DFT results

Crystal; Case; Method; Remark; Result
(101)-oriented α-cristobalite SiO2 with a single-silanol surface concentration of 4.9 × 10¹⁴ cm⁻²; "N atom (in C4H13N2OSn; bonded to 2 C and Sn; one of 2 alike) of the adsorbed product of the step O-Sn(NMe2)3* + H2O → O-Sn(NMe2)2(OH)* + HNMe2 (earlier: Sn(NMe2)4 binds at O-H and loses NMe2 as HNMe2), adsorbate coverage of 0.61 per nm²"; HSE06 ΔSCF on r2SCAN+rVV10 geometries; "not checked against measurements; the product may have lower forms"; core-level N 1s binding-energy shift (relative to N bonded to 2 C and Sn in gaseous Sn(NMe2)4) 0.83 eV
β-Si3N4(0001) with 6.0 NH2 and 6.0 NH per nm²; "N atom (in C7H14HfN3; bonded to H, N and Hf; accepting an H bond from N) of the adsorbed product of the step N-Hf(C5H5)(NMe2)2* + N2H4 → N-Hf(C5H5)(NMe2)(NHNH2)* + HNMe2 (earlier: HfCp(NMe2)3 binds at N-H and loses NMe2 as HNMe2), coverage 0.67 per nm²"; HSE06 ΔSCF on r2SCAN+rVV10 geometries; "not checked against measurements; the product may have lower forms"; core-level N 1s binding-energy shift (relative to N bonded to 2 H and N in gaseous N2H4) -3.15 eV